DFT results

Ge₄O₉Sr [P321, No. 150] | r2SCAN | rigidity modulus: 44 GPa | Young's modulus E: 114 GPa
Cu₂Pt [I4₁/amd, No. 141] | r2SCAN+rVV10 | rigidity modulus: 64 GPa | Young's modulus E: 175 GPa